Simulation summary

According to DFT (r2SCAN), neutral H in an interstitial position (H_{i}) in tetragonal copper(I) tetraiodomercurate(II) (Cu2HgI4) (P-42m, no. 111) (28-atom simulation cell) has a net spin moment of the cell of 1 μB and a largest spin moment on one atom of 0.198 μB. According to hybrid DFT (HSE06), a neutral Se-on-Tl antisite (Se_{Tl}) in tetragonal CuTlSe (P4/nmm, no. 129) (24-atom simulation cell) (remark: doubtful: a missing or small moment may come from starting with too little spin, or none) has a net spin moment of the cell of 0.000 μB and a largest spin moment on one atom of 0.000 μB.